Calculated properties

r²SCAN+rVV10 predicts that the reaction MoCl5 → MoCl4* + Cl* at a full inhibitor layer of pinacolborane (bound by HBpin → BC6H12O2* + ½ H2; 2.6 per nm²) on bare Mo(110) surface (1.54 nm² cell) (remark: not checked against measurements; an unconfirmed saddle) has a transition-state energy referenced to the reactants at infinite separation of -0.67 eV.

r²SCAN+rVV10 predicts that the reaction Hf-O + CH3OH → Hf-OCH3 + H-O of one molecule with one Hf-O bond in amorphous HfO2 (at one 2.4 Å bond picked for a low transition state, with the attacked Hf bonded to 6 O, and the leaving O to 4 Hf at angles of 88°, 122° and 132° to the bond) (remark: barely checked against measurements; a learned potential made the glass; other bonds change too; probably about 0.2 eV too low, to judge by coupled cluster on molecules; the search is unsure in glasses with a metal; the attacked bond doesn't fully break) has an energy of the transition state with respect to the separated reactants (free molecule and glass) of 0.69 eV and an activation energy relative to the molecule's lowest-energy state next to the bond of 0.90 eV.

optB88-vdW//r²SCAN+rVV10 predicts that the reaction Ru(C6H6)(chd) → C12H13Ru* + H* (by C-H scission; Ru(C6H6)(chd) = (benzene)(1,3-cyclohexadiene)ruthenium) at a full inhibitor layer of (dimethylamino)trimethylsilane (bound by SiMe3(NMe2) → SiC5H14N* + ½ H2; 1.9 per nm²) on bare Ru(0001) (1.57 nm² cell) (remark: not checked against measurements; the inhibitors move aside, over an unknown barrier) has a transition-state energy referenced to the reactants at infinite separation of -0.13 eV, an activation energy Ea referenced to the adsorbed state of 0.64 eV, a transition-state energy difference between the inhibited and uninhibited surfaces (inhibited − uninhibited, each at its best site) of 2.32 eV and a reaction energy before product desorption, relative to the separated reactants of -0.73 eV.

rev-vdW-DF2 on r²SCAN+rVV10 geometries predicts that the reaction Al-O + HF → Al-F + H-O of one molecule with one Al-O bond in Al2O3 in the amorphous state (at one 1.85 Å bond picked for a low transition state, with the attacked Al bonded to 5 O, and the leaving O to 3 Al at angles of 92° and 145° to the bond) (remark: barely checked against measurements; a learned potential made the glass; probably about 0.2 eV too low, to judge by coupled cluster on molecules; the search is unsure in glasses with a metal; the attacked bond doesn't fully break) has an energy of the transition state with respect to the separated reactants (free molecule and glass) of -0.30 eV and an activation energy relative to the molecule's lowest-energy state next to the bond of 0.08 eV.

rev-vdW-DF2//r²SCAN+rVV10 predicts that the reaction Ru(tmm)(CO)3 → Ru(tmm)(CO)2* + CO* (Ru(tmm)(CO)3 = tricarbonyl(trimethylenemethane)ruthenium) on bare W(110) (1.13 nm² cell) (remark: r2SCAN+rVV10 missed its lab check on barriers) has a transition-state energy referenced to the reactants at infinite separation of -4.92 eV.

optB88-vdW//r²SCAN+rVV10 predicts that the reaction [C5H7O2]* + Ru(dmbd)(CO)3 → [C5H7O2]Ru(dmbd)(CO)2* + CO (Ru(dmbd)(CO)3 = tricarbonyl(2,3-dimethylbutadiene)ruthenium) at a full inhibitor layer of acetylacetone (enol) (bound by Hacac + NH2* → C5H7O2* + NH3; 3.4 per nm²), less one molecule per cell, on amorphous Si3N4 surface with 4.3 NH2 nm⁻² and 4.3 NH nm⁻² (1.16 nm² cell) (remark: not checked against measurements; an unconfirmed saddle; its edge-sharing tetrahedra may be unusually reactive; one patch of a glass that a learned potential made; the slab has a lower form) has a transition-state energy referenced to the reactants at infinite separation of 0.89 eV and an activation energy Ea referenced to the adsorbed state of 1.97 eV.

rev-vdW-DF2//r²SCAN+rVV10 gives the reaction Ru(EtCp)2 → C14H17Ru* + H* (by C-H scission; Ru(EtCp)2 = bis(ethylcyclopentadienyl)ruthenium) on a-MoO3 surface (4.1 OH nm⁻²) representing the native oxide of molybdenum (1.46 nm² cell) (remark: r2SCAN+rVV10 missed its lab check on barriers; a lower path may exist; one patch of a glass that a learned potential made) a transition-state energy referenced to the reactants at infinite separation of 0.26 eV.

RPBE//r²SCAN+rVV10 gives the etch step (*Ge)(*Si)SiCl2 + Cl(g) → (*Si)SiCl3 + *Ge• (Cl• breaking the Si-Ge back bond, from the Si side; once the site has reacted with 1 Cl2) on Si0.5Ge0.5(100)-(2×1), with one Cl on each dimer atom (1.22 nm² cell) (remark: r2SCAN+rVV10 missed its lab check on barriers; includes the strain of a crowded layer; its electronic state is in doubt; one random arrangement of the alloy; semilocal DFT tends to lower or remove radicals' barriers; the saddle covers only a later part of the step; without the halogen atom's spin-orbit coupling) an energy of the TS referenced to the separated reactants of -0.99 eV.

PBE0-D3(BJ) on r²SCAN+rVV10 geometries predicts that the reaction B-O + HF → B-F + H-O of one molecule with one B-O bond in borosilicate glass with a 4:15 molar ratio of boron to silicon (model composition Si30B8O72) (at one 1.36 Å bond picked as typical, with the attacked B bonded to 3 O, and the leaving O to 1 B and 1 Si at an angle of 145° to the bond) (remark: barely checked against measurements; the glass is a bond-switching model; probably about 0.2 eV too low, to judge by coupled cluster on molecules; the attacked bond doesn't fully break) has an energy of the transition state with respect to the separated reactants (free molecule and glass) of 0.76 eV and an activation energy relative to the molecule's lowest-energy state next to the bond of 1.14 eV.

optB88-vdW//r²SCAN+rVV10 gives the reaction O-H* + MoO2Cl2 → O-MoO2Cl* + HCl at a full inhibitor layer of ethanol (bound by EtOH + OH* → C2H5O* + H2O; 3.4 per nm²), less one molecule per cell, on amorphous SiO2 surface bearing 4.1 OH groups per nm² (1.45 nm² cell) (remark: not checked against measurements; one patch of a glass that a learned potential made; the slab has a lower form) a transition-state energy referenced to the reactants at infinite separation of -0.04 eV, an activation energy Ea referenced to the adsorbed state of 0.69 eV, a reaction energy before product desorption, relative to the separated reactants of -0.59 eV and a reaction energy from the separated reactants to the separated products of -0.11 eV.

r²SCAN+rVV10 gives the reaction NH2* + butanal → N=C4H8* + H2O on AlN(0001), with NH2 on three in four of the top Al atoms and NH3 on the rest (1.00 nm² cell) (remark: this method missed its lab check on barriers; a higher saddle may lie on the way; a lower path may exist; other bonds change too; the polar slab has an unscreened field) a transition-state energy referenced to the reactants at infinite separation of 1.55 eV.

PBE0-D3(BJ) on r²SCAN+rVV10 geometries gives the reaction Si-Si + H2O → Si-OH + H-Si of one molecule with one Si-Si bond in hydrogenated amorphous silicon (a-Si:H) containing 10% hydrogen (H12Si108 supercell) (at one 2.37 Å bond picked as typical, with the attacked Si bonded to 4 Si, and the leaving Si to 4 Si at angles of 90°, 96° and 116° to the bond) (remark: barely checked against measurements; a learned potential made the glass; some cells of the glass have a lower form; probably about 0.2 eV too low, to judge by coupled cluster on molecules; the highest of 2 saddles; a higher saddle may lie on the way) an energy of the transition state with respect to the separated reactants (free molecule and glass) of 2.55 eV.

optB88-vdW//r²SCAN+rVV10 gives the reaction [C4H4N]* + Ru(tmm)(CO)3 → [C4H4N]Ru(tmm)(CO)2* + CO (Ru(tmm)(CO)3 = tricarbonyl(trimethylenemethane)ruthenium) at a full inhibitor layer of pyrrole (bound by pyrrole → C4H4N* + ½ H2; 3.9 per nm²), less one molecule per cell, on clean TiN(100) surface (1.78 nm² cell) (remark: not checked against measurements; an unconfirmed saddle) a transition-state energy referenced to the reactants at infinite separation of 0.45 eV and an activation energy Ea referenced to the adsorbed state of 1.64 eV.

r²SCAN+rVV10 gives the reaction O-[C3H9Si]* + Hf(NMe2)4 → O-Hf(NMe2)3* + [C3H9Si]NMe2 (Hf(NMe2)4 = tetrakis(dimethylamido)hafnium) at a full inhibitor layer of (dimethylamino)trimethylsilane (bound by SiMe3(NMe2) + H* → SiC3H9* + C2H7N; 2.7 per nm²) on native oxide of tungsten, modeled as amorphous WO3 with 4.1 OH per nm² (1.46 nm² cell) (remark: not checked against measurements; a lower path may exist; a surface atom is drawn up, over an unknown barrier; an unconfirmed saddle; one patch of a glass that a learned potential made) a transition-state energy referenced to the reactants at infinite separation of 1.61 eV and an activation energy Ea referenced to the adsorbed state of 2.28 eV.

r²SCAN+rVV10 gives the reaction Si-C + CH3OH → Si-OCH3 + H-C of one molecule with one Si-C bond in amorphous hydrogenated silicon carbonitride (a-SiCN:H) containing 39 at.% hydrogen (Si36N22C28H54 model) (at one 1.96 Å bond picked for a low transition state, with the attacked Si bonded to 1 N and 3 C, and the leaving C to 1 H and 3 Si at angles of 102°, 111° and 121° to the bond) (remark: barely checked against measurements; the glass is a bond-switching model; probably about 0.2 eV too low, to judge by coupled cluster on molecules) an energy of the transition state with respect to the separated reactants (free molecule and glass) of 0.66 eV and an activation energy relative to the molecule's lowest-energy state next to the bond of 0.95 eV.

RPBE//r²SCAN+rVV10 gives the reaction CoCp2 → C10H9Co* + H* (by C-H scission; CoCp2 = bis(cyclopentadienyl)cobalt) on bare Co(0001) surface (0.84 nm² cell) (remark: r2SCAN+rVV10 missed its lab check on barriers) a transition-state energy referenced to the reactants at infinite separation of 0.39 eV.